Calculated properties

CuHgZnGaTe4 (I-4), temperature: 300 by Boltzmann equation in PET-MAD, on a structure that the potential relaxed and DFT didn't => mean lattice thermal conductivity at 300 K by the Boltzmann equation in a learned potential 2.63 W/(m K), lattice thermal conductivity in its best direction at 300 K by the Boltzmann equation in a learned potential 2.69 W/(m K), lattice thermal conductivity in its worst direction at 300 K by the Boltzmann equation in a learned potential 2.52 W/(m K), ratio of the best direction's lattice thermal conductivity to the worst's at 300 K by the Boltzmann equation in a learned potential 1.07, mean lattice thermal conductivity with one isotope of each element at 300 K by the Boltzmann equation in a learned potential 2.66 W/(m K), mean width of the phonons, as a share of their frequency, at 300 K by the Boltzmann equation in a learned potential 1.84 %
ordered Ga₀.₂₅Al₀.₇₅As (No. 215) by Boltzmann equation in r2SCAN => share of the lattice thermal conductivity that is tunnelling between modes at 300 K by the Boltzmann equation in r2SCAN 0.53 %, ratio of the best direction's lattice thermal conductivity to the worst's at 300 K by the Boltzmann equation in r2SCAN 1.00, lattice thermal conductivity in its worst direction at 300 K by the Boltzmann equation in r2SCAN 48.58 W/(m K), mean width of the phonons, as a share of their frequency, at 300 K by the Boltzmann equation in r2SCAN 0.31 %, mean lattice thermal conductivity at 300 K by the Boltzmann equation in r2SCAN 48.58 W/(m K)